First-principles data

Compound, Symmetry, Theory, Volume [Å³/atom]
orthorhombic Cd2AsI, Pna21, r2SCAN+rVV10, 33.2